monoclinic indium tantalate, biaxial ε∥ = +0.5%, (001) plane
functional: optB86b-vdW
computed band gap: 3.65 eV

cesium dichlorobromide (space group No. 166)
functional: HSE06
computed band gap: 3.84 eV

Nb2W3Mo4 (space group No. 164)
functional: N12
computed band gap: 0.00 eV

B2 CoGa, biaxial ε∥ = +3%, (111) plane
functional: GW (G0W0@PBEsol)
computed band gap: 0.00 eV

Zr3Si3N8 (space group No. 166)
functional: GLLB-SC
computed band gap: 2.60 eV

HfV2S6 (space group No. 162)
functional: HSE06+D3(BJ)
remark: doubtful
computed band gap: 0.32 eV

AuCaBi (space group F-43m)
functional: HSE06
computed band gap: 0.00 eV

TiSiC2 (space group No. 115), -1.5% axial strain in the [110] direction
functional: GGA-PBEsol
computed band gap: 0.34 eV